DFT results

| Formula | Space group | System | Method | Remark | Result |
|---|---|---|---|---|---|
| bare Cu(111) surface | - | reaction RuO4 → RuO3* + O* at a full inhibitor layer of 1-hexyne (bound by BuCCH → C6H9* + ½ H2; 6.1 per nm²), 1.48 nm² supercell, gas pressure 10 Pa | transition-state theory on r2SCAN+rVV10 | not checked against measurements; each molecule is taken to wait as the bound ion; from a constrained structure, not a true saddle; the adsorbed precursor is ionized, so this holds only at about one per cell; the inhibitors move aside, over an unknown barrier; the rate leaves out the wait in a deeper state, so may be far too fast; the top may be a constrained point on the way into the layer; with estimated vibrations | log₁₀ of the net reaction rate per surface site (s⁻¹) at 150 °C, side reactions ignored -1.0; log₁₀ of the net reaction rate per surface site (s⁻¹) at 250 °C, side reactions ignored -0.2; log₁₀ of the net reaction rate per surface site (s⁻¹) at 350 °C, side reactions ignored 0.0 |
| product complex of the gas-phase ligand exchange Al(CH3)2Cl + AlCl3 → Al(CH3)Cl2 + Al(CH3)Cl2 | - | singlet state | ωB97X-D3(BJ) | - | entropy with respect to the infinitely separated reactants (298 K, 1 bar) -172.4 J/(mol K); length of the additional Al-Cl bond between the two reactants 2.27 Å; Mayer bond order of the extra aluminum–chlorine bond connecting the two reactant fragments 0.67; Hirshfeld charge of the first reactant fragment -0.09 e |
| m-zirconium oxide | - | Cl-N pair (Cl(O)–N(O)), global-minimum configuration found for each charge state | DD-r2SCAN | the supercell may bias an open shell's anisotropy; unreliable, as a carrier is only weakly bound; not checked against measurements | strain derivative of the defect formation energy, dE_f/dε, for biaxial tension in the (001) plane, q = -1, EF at the VBM -292 meV/%; rate of change of formation energy with axial tensile strain, stress applied along [100] only, charge -1, electron chemical potential at the valence band maximum -63 meV/% |
| YAl₃N₄ | #8 | As on the Al site, ordered alloy, lattice site 2a, coordination shell N ×4 at avg. 1.96 Å, best-case growth for forming this defect, Δμ(As) = -0.75 eV, Δμ(Al) = -2.23 eV w.r.t. the pure elements | r2SCAN with HSE06 band edges | the host itself is unstable; the chemical potentials are unsure; an unsure finite-size correction; not checked against measurements | defect formation energy of the -4 charge state for EF at the valence band edge 15.88 eV |
| aqueous conversion of [CrF4(OH)(H2O)]²⁻ (octahedral, quartet) to [CrF4(OH)]²⁻ (square pyramidal, quartet) | - | water in the balanced reaction taken as liquid | PBE0-D3(BJ)/SMD//B3LYP-D4 with no outer waters | not checked against measurements | standard Gibbs free energy change at 25 °C 16.3 kJ/mol |
| penetration of atomic hydrogen into the silicon-terminated (011) surface of IrSi | - | axes b < a < c, 1.3 H atoms/nm², from its most stable site up to 2.15 Å deep to that 2.15 to 4.3 Å deep | RPBE on rescaled rev-vdW-DF2 geometries | not checked against measurements; a whole plane shifted sideways, so it may depend on the slab's size | overall activation energy (no ZPE) 0.31 eV |
| β-Si₃N₄(0001) surface with 6.0 NH₂/nm² and 6.0 NH/nm² | - | reaction N-Si(SiCl3)Cl2* + H → N-Si(SiCl3)Cl* + HCl (ligand's removal by a hydrogen atom; following N-H* + Si2Cl6 → N-Si(SiCl3)Cl2* + HCl; the grafted Si is bonded to one NH of the surface; SiCl3 = trichlorosilyl), 1.50 nm² slab cell | transition-state theory on ωB97M-V//r2SCAN+rVV10 | not checked against measurements | log10(rate/s⁻¹) per free site from the gas at 1 Torr, 100 °C -6.0; log10(rate/s⁻¹) per free site from the gas at 1 Torr, 200 °C -3.6; log10(rate/s⁻¹) per free site from the gas at 1 Torr, 300 °C -2.0; log10(rate/s⁻¹) per free site from the gas at 1 Torr, 400 °C -0.9 |
| Si-H bond cleavage in Si(SiH₃)(SnH₃)(OH)-H (SiGeSn cluster model) by aqueous OH⁻ | - | explicit solvation by 3 further H2O, 1 mol dm⁻³ etchant, by an associative mechanism | ωB97M-V/C-PCM//B3LYP-D4 | this method missed its lab check | Gibbs energy of activation at 25 °C taken as the largest increase from the reactants or any preceding minimum 46.4 kJ/mol; log10(k_Eyring/s⁻¹) per bond at 25 °C with 1 mol/L etchant 4.7 |